First-principles data

Cd2HgMgSe4 in Pmm2, on the lattice of Cd2HgMgS4 | evGW0@r2SCAN | calculated band-gap energy: 1.84 eV
tetragonal MgAg<sub>2</sub>SnTe<sub>4</sub> in I-4, no. 82 | HISS+SOC | calculated band-gap energy: 1.26 eV